Calculated properties

r2SCANh gives zinc-blende CdTe (F-43m) a net magnetic moment μ of 0.00 μB/atom.
r2SCAN+U predicts that V2CoSrBa2F14 (C2/c) has a net magnetic moment μ of 0.00 μB/atom.
r2SCAN+U predicts that Gd2CuO4 (gadolinium copper oxide) (I4/mmm) has a K0 of 157 GPa.
PBEsol, with HSE06's band energies gives wurtzite BeO (P63mc) a density-of-states-mass-weighted hole mobility of 270 cm²/Vs and a μp in the basal plane of a uniaxial (tetragonal, trigonal or hexagonal) crystal of 56 cm²/Vs.